First-principles data

Crystal, Case, Functional, Remark, Result
a-In–Ga–Zn–O with cation ratio In:Ga:Zn = 3:1:1, "In atom (neighbours O at 2.07, 2.08, 2.12, 2.13 and 2.27 Å; nearest metal In at 3.21 Å), defect-free, quenched sample 2", LAK ΔSCF on r2SCAN geometries, not checked against measurements; a learned potential made the glass, In 3d core-level shift (CLS) from the mean In binding energy in the pristine film -0.15 eV
gaseous Hacac, "10 Pa in 100 Pa of N2, Hacac: acetylacetone (enol)", unimolecular rate theory on ωB97M(2)//PBE0-D3(BJ), the same calculation in ωB97M-V missed its lab check on main-group rates; faster routes may be missing, "log k upper limit (base 10, k in s⁻¹) for total one-step unimolecular decomposition at 100 °C -34.4; log k upper limit (base 10, k in s⁻¹) for total one-step unimolecular decomposition at 200 °C -23.2; log k upper limit (base 10, k in s⁻¹) for total one-step unimolecular decomposition at 300 °C -15.9; log k upper limit (base 10, k in s⁻¹) for total one-step unimolecular decomposition at 400 °C -10.8; temperature for an upper-limit total one-step unimolecular decomposition rate of 0.01 s⁻¹ 685 °C"